As3Cs5Si(0001) (space group P-62m) by r²SCAN => surface energy 0.07 J/m2
B5GeSi (space group C2) by G0W0 from r2SCAN => theoretical excess of the least direct gap over the band gap by G0W0, before the exciton 0.69 eV
C5Nb2Ta4 (space group C2/m) by r²SCAN => density 12.15 g/cm³, energy above competing phases 5 meV/atom, cohesive energy 8.23 eV/atom, states at Fermi level 0.33 per eV per atom
Mo2O5 (space group Pmmn) by r2SCAN+U => bulk modulus 111 GPa
AgCuO3 (space group Cc) by HSE06 => theoretical band gap 1.78 eV
Ba2Hf7O16 (space group R-3) by r²SCAN => density 9.14 g/cm³, energy above competing phases 46 meV/atom, cohesive energy 7.46 eV/atom
As4Ta (space group C2/c) by r2SCAN+rVV10 => density 7.72 g/cm³, energy above competing phases 200 meV/atom, cohesive energy 4.26 eV/atom, states at Fermi level 0.34 per eV per atom
NdDyBiO4Br (space group P4mm) by HSE06 => density 7.57 g/cm³, energy above competing phases 34 meV/atom
PaNiSn (space group F-43m) by r²SCAN => formation energy -0.47 eV/atom
RaHfSe3 (space group P63/mmc) by r2SCAN+rVV10 => density 7.39 g/cm³, energy above competing phases -13 meV/atom, cohesive energy 5.18 eV/atom, states at Fermi level 0.01 per eV per atom
BeO4Ta2 (space group P63/mmc) by HSE06 => magnetic moment 0.00 μB/atom
ordered Ga0.5Al0.5P (space group P3m1) by r²SCAN => magnetic moment 0.00 μB/atom